Computed values

We ran DLPNO-CCSD(T)/CBS//B3LYP-D4 plus ωB97M-V/SMD solvation on the aqueous cleavage of the Si-C bond of SiF3-CH(SiH3)2 (a cluster model of SiC or SiCO) by HF (3 further explicit waters, etchant at 1 mol/L, associative path) (remark: this method missed its lab check) and found that its overall free-energy barrier ΔG‡ (25 °C, largest climb from the reactants or any earlier minimum) is 161.9 kJ/mol and its log10(k_Eyring/s⁻¹) per bond at 25 °C with 1 mol/L etchant is -15.6.
When the NH₃-facilitated splitting of the Si–N linkage of Si(OH)₃-N(SiH₃)₂ (a molecular model of silicon nitride) by water in aqueous media (3 additional explicit water molecules, 1 M etchant, associative pathway, not the lowest path found) is calculated with r²SCAN-D4/SMD//B3LYP-D4 (remark: this method missed its lab check; ωB97M-V's Si-N barriers are far below those from measured etch rates), the overall free-energy barrier ΔG‡ (25 °C, largest climb from the reactants or any earlier minimum) is 66.4 kJ/mol.
We ran PBE0-D3(BJ)/SMD//B3LYP-D4 on the aqueous cleavage of the Hf-O bond of Hf(OH)3-OAl(OH)2(H2O) (a cluster model of doped or mixed HfO2) by HCl (3 extra explicit H2O, [preassociated etchant] = 1 M, via initial coordination of the entering group to the metal) (remark: this method missed its lab check; the metal has fewer neighbors than in many solids, so may react far more easily than its film; the metal may hold too few waters; ωB97M-V's barriers on metals are below measured ones; forms with a further bridge, which can be much lower, were left out) and found that its overall free-energy barrier ΔG‡ (25 °C, largest climb from the reactants or any earlier minimum) is 58.1 kJ/mol and its log10 of the per-bond transition state theory rate in s⁻¹ at 25 °C with 1 M preformed etchant complex is 2.6.
We ran ωB97M-V/C-PCM//B3LYP-D4 on the aqueous cleavage of the Si-O bond of Si(NH2)3-OSiH3 (a cluster model of silicon oxynitride) by water (3 further explicit waters, in pure water, an alternative to the lowest path found, associative path) (remark: this method missed its lab check) and found that its overall free-energy barrier ΔG‡ (25 °C, largest climb from the reactants or any earlier minimum) is 80.9 kJ/mol.
When the aqueous cleavage of the Si-H bond of Si-H on the dimer of a nine-atom cage cut from Si(100) and capped with H (a cluster model of silicon) by OH⁻ (3 extra explicit H2O, [etchant] = 1 M, associative pathway) is calculated with r²SCAN-D4/SMD//B3LYP-D4 (remark: this method missed its lab check), the overall free-energy barrier ΔG‡ (25 °C, largest climb from the reactants or any earlier minimum) is 66.1 kJ/mol and the log10(k_Eyring/s⁻¹) per bond at 25 °C with 1 mol/L etchant is 1.2.
We ran r²SCAN-D4/SMD//B3LYP-D4 on the aqueous oxidation of the Si-H bond of SiH-H on an edge of a ten-atom cage cut from silicon and capped with H, as on a (100) face (a cluster model of silicon) by HO2⁻ (3 further explicit waters, etchant at 1 mol/L, multistep oxidation) (remark: this method missed its lab check) and found that its overall free-energy barrier ΔG‡ (25 °C, largest climb from the reactants or any earlier minimum) is 34.7 kJ/mol and its log10(k_Eyring/s⁻¹) per bond at 25 °C with 1 mol/L etchant is 6.7.
We ran ωB97M-V/SMD//B3LYP-D4 on Zr–O bond cleavage in ZrF₃-OZr(OH)₃ (a cluster model of ZrO₂) by HF in aqueous solution (1 M etchant, 3 extra explicit solvent waters, competing path to the lowest found, bond from metal to incoming group forms first) (remark: this method missed its lab check; the metal has fewer neighbors than in many solids, so may react far more easily than its film; the metal may hold too few waters; ωB97M-V's barriers on metals are below measured ones; forms with a further bridge, which can be much lower, were left out) and found that its overall free-energy barrier ΔG‡ (25 °C, largest climb from the reactants or any earlier minimum) is 67.5 kJ/mol.
When F⁻-induced Ge–Si bond scission in the SiGe model cluster Ge(SiH₃)₂F-SiH₃ in water (3 additional explicit water molecules, 1 M etchant, associative pathway, not the lowest path found) is calculated with LC-ωPBE-D3(BJ)/SMD//B3LYP-D4 (remark: this method missed its lab check; rough, as a constrained structure stands in for a saddle; ωB97M-V's barriers for Ge and SiGe are far above those from measured etch rates), the overall free-energy barrier ΔG‡ (25 °C, largest climb from the reactants or any earlier minimum) is 165.8 kJ/mol.
When the aqueous cleavage of the Si-Sn bond of SiH2(OH)-SnH3 (a cluster model of SiGeSn) by OH⁻ (3 further explicit waters, etchant at 1 mol/L, associative path) is calculated with PBE0-D3(BJ)/SMD//B3LYP-D4 (remark: this method missed its lab check), the overall free-energy barrier ΔG‡ (25 °C, largest climb from the reactants or any earlier minimum) is 58.0 kJ/mol and the log10(k_Eyring/s⁻¹) per bond at 25 °C with 1 mol/L etchant is 2.6.
We ran ωB97M-V/C-PCM//B3LYP-D4 on H₃PO₄-induced Si–N scission of Si(OSiH₃)₂(OH)-NHSiH₃ (SiON cluster model) in water (3 extra explicit H2O, [etchant] = 1 M, associative pathway) (remark: this method missed its lab check; ωB97M-V's Si-N barriers are far below those from measured etch rates) and found that its overall free-energy barrier ΔG‡ (25 °C, largest climb from the reactants or any earlier minimum) is 42.8 kJ/mol and its log10(k_Eyring/s⁻¹) per bond at 25 °C with 1 mol/L etchant is 5.3.
When the aqueous cleavage of the Si-Si bond of SiH(SiH3)2-SiH3 (a cluster model of silicon) by HF2⁻ (3 further explicit waters, etchant at 1 mol/L, associative path) is calculated with ωB97M-V/C-PCM//B3LYP-D4 (remark: this method missed its lab check), the overall free-energy barrier ΔG‡ (25 °C, largest climb from the reactants or any earlier minimum) is 113.9 kJ/mol and the log10(k_Eyring/s⁻¹) per bond at 25 °C with 1 mol/L etchant is -7.2.
We ran ωB97M-V/SMD//B3LYP-D4 on aqueous-phase Si–N bond breaking by HF in silicon nitride modeled by the Si(NHSiH₃)(OH)₂-NHSiH₃ cluster (3 additional explicit water molecules, 1 M etchant, associative pathway, not the lowest path found) (remark: this method missed its lab check; ωB97M-V's Si-N barriers are far below those from measured etch rates) and found that its overall free-energy barrier ΔG‡ (25 °C, largest climb from the reactants or any earlier minimum) is 64.1 kJ/mol.
When the aqueous cleavage of the Ti-N bond of Ti(OH)3-NHTi(OH)3 (a cluster model of the oxidised surface of a nitride of Ti) by water (3 further explicit waters, in pure water, hydrolysis) is calculated with ωB97M-V/C-PCM//B3LYP-D4 (remark: this method missed its lab check; the metal has fewer neighbors than in many solids, so may react far more easily than its film; the metal may hold too few waters; ωB97M-V's barriers on metals are below measured ones; forms with a further bridge, which can be much lower, were left out), the overall free-energy barrier ΔG‡ (25 °C, largest climb from the reactants or any earlier minimum) is 14.7 kJ/mol and the log10 of the Eyring rate constant per bond (s⁻¹) in pure water at 25 °C is 10.2.
We ran DLPNO-CCSD(T)/CBS//B3LYP-D4 plus ωB97M-V/SMD solvation on aqueous-phase Si–N bond breaking by H₃PO₄ in silicon nitride modeled by the Si(NH₂)₃-NH₂ cluster (3 extra explicit H2O, [etchant] = 1 M, second alternative to the lowest path found, associative) (remark: this method missed its lab check; ωB97M-V's Si-N barriers are far below those from measured etch rates) and found that its overall free-energy barrier ΔG‡ (25 °C, largest climb from the reactants or any earlier minimum) is 47.8 kJ/mol.
When the aqueous cleavage of the Sn-O bond of Sn(OH)3-OSi(OH)3 (a cluster model of a silicate of Sn) by water (3 further explicit waters, in pure water, hydrolysis) is calculated with ωB97M-V/C-PCM//B3LYP-D4 (remark: this method missed its lab check; rough, as its top isn't a saddle; the metal has fewer neighbors than in many solids, so may react far more easily than its film; the metal may hold too few waters; ωB97M-V's barriers on metals are below measured ones; forms with a further bridge, which can be much lower, were left out), the overall free-energy barrier ΔG‡ (25 °C, largest climb from the reactants or any earlier minimum) is 51.8 kJ/mol and the log10 of the Eyring rate constant per bond (s⁻¹) in pure water at 25 °C is 3.7.
When the aqueous cleavage of the Ge-Ge bond of GeH(SiH3)2-GeH3 (a cluster model of SiGe) by HF (3 further explicit waters, etchant at 1 mol/L, direct path with no adduct) is calculated with r²SCAN-D4/SMD//B3LYP-D4 (remark: this method missed its lab check; ωB97M-V's barriers for Ge and SiGe are far above those from measured etch rates), the overall free-energy barrier ΔG‡ (25 °C, largest climb from the reactants or any earlier minimum) is 164.6 kJ/mol and the log10(k_Eyring/s⁻¹) per bond at 25 °C with 1 mol/L etchant is -16.0.